Compound	Space group	Theory	Remark	ΔHf [eV per atom]
CaBi2O6	P-31m	HSE06	-	-1.3
Ti4Co5Ag	P4/mmm	SevenNet-l3i5 (machine-learned potential)	-	-0.3
NbMoCuAl3	P63mc	LDA	doubtful: it includes the strain energy of another functional's geometry	-0.3
PbSn2Te3	Immm	HSE06	doubtful: it includes the strain energy of another functional's geometry	-0.3
Ni3AgCu4	Pmm2	r2SCAN	-	0.1
Mg2GaPN4	Pmn21	WC	doubtful: it includes the strain energy of another functional's geometry	-0.9
BaCa3Ge2	Pmc21	SevenNet-l3i5 (machine-learned potential)	-	-0.6
MgSc2Mn	P4/mmm	r2SCAN	doubtful: it includes the strain energy of another functional's geometry	0.0
Cs2SrZn2S4	C2/m	WC	doubtful: it includes the strain energy of another functional's geometry	-1.4
Zr10MoW	P-1	SG4	doubtful: it includes the strain energy of another functional's geometry	0.0
Ca3Sc2HfAs6	C2/m	r2SCAN	-	-1.4
Ru2CoAl2	I4/mmm	r2SCAN	-	-0.3